First-principles data

Crystal, System, Method, Remark, φ (uncoated substrate) [eV]
unmodified copper (111), "ordered monolayer of the thiol C2H6S (R-SH → RS* + ½ H2, R = ethyl), 5.21 molecules per nm², 2 per cell", rev-vdW-DF2, not checked against measurements, 5.07